DFT results

InAl3P2Sb2 (R3m) (+0.5% biaxial strain in the (0001) plane) was studied in HSE, where its strain normal to the (0001) plane equals -0.258 %.
Within HSE06+D3, HgB2C8N8 (P-3m1) (+1.5% biaxial strain in the (0001) plane) is found to have a strain normal to the (0001) plane of -0.921 %.
PbKCsF6 (P3m1) (-3% equibiaxial strain in (0001)) was studied in r²SCAN, where its strain normal to the (0001) plane equals 3.342 %.
Within r²SCAN, Lu2AsBi (R-3m) (+1.2% equibiaxial strain in (0001)) is found to have a strain normal to the (0001) plane of -0.922 %.
Within r²SCAN, AlB2N3 (P63mc) (-0.5% equibiaxial strain in (0001)) is found to have a strain normal to the (0001) plane of 0.116 %.
gallium nitride (R3m) (-0.8% equibiaxial strain in (0001)) was studied in r²SCAN, where its strain normal to the (0001) plane equals 0.360 %.
Within r²SCAN, Ga2BP3 (P3m1) (-2.25% equibiaxial strain in (0001)) is found to have a strain normal to the (0001) plane of 0.860 %.
Within HSE, zinc selenide (R3m) (+1% equibiaxial strain in (0001)) is found to have a strain normal to the (0001) plane of -0.592 %.
AlB6N4P3 (R3m) (+1.5% equibiaxial strain in (0001)) was studied in r²SCAN, where its strain normal to the (0001) plane equals -0.358 %.
ordered Si0.25Ge0.75 (R3m) (-1.5% equibiaxial strain in (0001)) was studied in r²SCAN, where its strain normal to the (0001) plane equals 0.530 %.
Within r²SCAN, SnCuY3S7 (P63) (+1% equibiaxial strain in (0001)) is found to have a strain normal to the (0001) plane of -1.209 %.
ScRbTe2 (P63/mmc) (+0.8% equibiaxial strain in (0001)) was studied in r²SCAN, where its strain normal to the (0001) plane equals -0.513 %.
HgZnSSe (P3m1) (+1% biaxial strain in the (0001) plane) was studied in r²SCAN, where its strain normal to the (0001) plane equals -0.690 %.
1T-vanadium diselenide (+0.8% equibiaxial strain in (0001)) was studied in r²SCAN+D3(BJ), where its strain normal to the (0001) plane equals -0.928 %.
Within r²SCAN, InNaSe2 (P-3m1) (-3% equibiaxial strain in (0001)) is found to have a strain normal to the (0001) plane of 1.509 %.
Within r²SCAN, W2GaCuO6 (R3) (+1.6% equibiaxial strain in (0001)) is found to have a strain normal to the (0001) plane of -1.456 %.